Simulation summary

Tl4Y7UCl28 (space group P1)
functional: DFT-HSE06
computed E_g^dir: 2.51 eV
computed band gap in the presence of spin-orbit coupling: 2.27 eV

MgCs2I2Cl2 (space group I4/mmm)
functional: DFT-HSE06
computed E_g^dir: 4.46 eV

PbLaRhTiO6 (space group R3)
functional: DFT-HSE06
computed E_g^dir: 2.82 eV

Na2Si2O5 (space group Pccn)
functional: DFT-HSE06
computed E_g^dir: 6.42 eV